{"formula": "La7Ni16", "sg": "Fmm2", "case": "Pd substituting for Ni (6-fold site), 1 in 32", "xc": "DFT (PBEsol)", "substitution energy [eV]": -0.60}
{"formula": "Ta3W13", "sg": "Amm2, #38", "case": "substitutional Hf impurity at the Ta site (next to 2 Ta and 6 W), substitution level 1/6", "xc": "TM", "remark": "doubtful: it includes the strain energy of another functional's geometry", "substitution energy [eV]": 0.43}
{"formula": "TaSe2 (tantalum diselenide)", "case": "substitutional Nb impurity at the Ta site in a sheet, substitution level 1/12", "xc": "HSE06 hybrid DFT", "remark": "doubtful: it includes the strain energy of another functional's geometry", "substitution energy [eV]": -0.66}
{"formula": "LiVN2", "sg": "I-42d", "case": "Zn substituting for Li, 1 in 8", "xc": "MACE-MPA-0+D3(BJ) (machine-learned potential)", "substitution energy [eV]": 0.67}